{"compound": "WCr₂B₃", "space_group": "Amm2", "system": "+2% (001) biaxial strain", "method": "DFT (PBEsol)", "maximum distance from B to its first-shell neighbors [angstrom]": 1.852, "strain component in the direction normal to (001) [%]": -1.285}
{"compound": "ordered Hf₀.₅Zr₀.₅O₂", "space_group": "I4₁/a", "method": "HSE06@PBE", "calculated electronic band gap [eV]": 6.29}
{"compound": "cubic perovskite cesium cadmium fluoride", "space_group": "Pm3̄m", "method": "PET-OMat-S (machine-learned potential)", "V/N [Å^3/atom]": 19.0}
{"compound": "YAu", "space_group": "Pm3̄m", "system": "cell parameters taken from YCu", "method": "DFT (PBEsol)", "density of states N(E) averaged over approximately EF ± 0.2 eV [states/eV per atom]": 0.623, "Fermi velocity averaged over the Fermi surface [10⁵ m/s]": 6.168}
{"compound": "chromium mononitride (CrN)", "space_group": "I4/mmm", "system": "+1.2% (100) biaxial strain", "method": "DFT (PBEsol)", "net spin moment [μB/atom]": 0.00}
{"compound": "ZrTiFe2H2", "space_group": "Amm2", "method": "r2SCAN meta-GGA", "remark": "doubtful", "net spin moment [μB/atom]": 0.38}
{"compound": "CsLuAg₈Sb₄", "space_group": "C2/m", "method": "r2SCAN meta-GGA", "V/N [Å^3/atom]": 23.7}
{"compound": "zinc chromite (ZnCr₂O₄)", "space_group": "I4₁/amd", "system": "+2.25% (001) biaxial strain", "method": "rigid-ion Morse (force field)", "remark": "doubtful", "strain energy per atom [meV atom⁻¹]": 7.771, "avg. in-plane stress (+ = tension) [GPa]": 5.184}
{"compound": "rock-salt indium monoselenide", "space_group": "Fm3̄m", "method": "r2SCAN meta-GGA", "compression modulus [GPa]": 58, "experiment": "bulk modulus = 51.2 GPa (rock-salt, high-pressure phase, extrapolated to zero pressure, powder XRD)"}
{"compound": "Hf2S3Se", "system": "sheet, +3% uniaxial strain in its plane, at right angles to a shortest lattice vector", "method": "DFT (PBE)", "IP [eV]": 6.00}
{"compound": "Y₂TaNbO₈", "space_group": "C2", "system": "ε_[010] = +3%, uniaxial", "method": "DFT (PBE)", "calculated electronic band gap [eV]": 3.71}
{"compound": "ordered Ge₀.₇₅Si₀.₂₅O₂", "space_group": "Cmmm", "system": "+1% (100) biaxial strain", "method": "rigid-ion Morse (force field)", "V/N [Å^3/atom]": 9.3}
{"compound": "Ta₂V₂Se₃STe₄", "system": "sheet", "method": "DFT (PBE)", "density of states N(E) averaged over approximately EF ± 0.2 eV [states/eV per atom]": 0.421, "spin polarization near the Fermi level [%]": -8.48, "largest atomic spin magnetic moment [Bohr magnetons]": 1.236}
{"compound": "Mo3Fe3Ge2", "space_group": "Pmmm", "method": "DFT-LDA", "density of states N(E) averaged over approximately EF ± 0.2 eV [states/eV per atom]": 0.978, "spin polarization near the Fermi level [%]": -39.99, "largest atomic spin magnetic moment [Bohr magnetons]": 2.177}
{"compound": "PtIr₃", "space_group": "P2/m", "method": "DFT (PBE)", "mean first-shell distance ⟨R⟩ for the Ir site [angstrom]": 2.855}
{"compound": "NaLiTaNbO₆", "space_group": "R3", "system": "+3.6% (0001) biaxial strain", "method": "DFT (PBE)", "strain energy per atom [meV atom⁻¹]": 16.16, "avg. in-plane stress (+ = tension) [GPa]": 5.981}
{"compound": "Lu₄PdGe₈", "space_group": "Pmm2", "system": "external pressure of 10 GPa", "method": "r2SCAN meta-GGA", "density of states N(E) averaged over approximately EF ± 0.4 eV [states/eV per atom]": 0.294}
{"compound": "ordered InSe₀.₅S₀.₅", "space_group": "P6̄m2", "system": "+2% (0001) biaxial strain", "method": "r2SCAN+rVV10", "electron effective mass [m₀]": 0.12}
{"compound": "TiAl₃N₄", "space_group": "Pm", "method": "MACE-MPA-0 (machine-learned potential)", "V/N [Å^3/atom]": 11.0}
{"compound": "TaZrSe₂", "space_group": "P6̄m2", "method": "DFT (PBE)", "theoretical density [g cm⁻³]": 8.183, "average nearest-neighbor distance ⟨dNN⟩ [angstrom]": 2.631, "cell parameter a [angstrom]": 3.365, "c [angstrom]": 8.902, "mean bond length between the Zr site and its 8 nearest neighbours [angstrom]": 3.204}
{"compound": "Cd₆S₅Se", "space_group": "Cm", "method": "DFT (PBEsol)", "electron effective mass [m₀]": 0.11}
{"compound": "InGaP2", "space_group": "P3m1", "system": "+3.6% shear strain between [1-100] and [11-20]", "method": "GW (G₀W₀@PBEsol)", "calculated smallest direct gap [eV]": 1.224, "experiment": "unstrained Ga0.5In0.5P (alloy, F-43m): band gap = 1.9 eV (298 K, direct, random alloy (disordered Ga/In))"}
{"compound": "RuCu", "space_group": "P6̄m2", "method": "DFT (PBEsol)", "density of states N(E) averaged over approximately EF ± 0.2 eV [states/eV per atom]": 1.228, "Fermi velocity averaged over the Fermi surface [10⁵ m/s]": 3.709}
{"compound": "Hg₂ZnS₂Se", "space_group": "Cm", "method": "PET-MAD-S 1.6 (machine-learned potential)", "lowest q = 0 optical phonon frequency ν_opt (minus sign if imaginary) [cm⁻¹]": 23.17}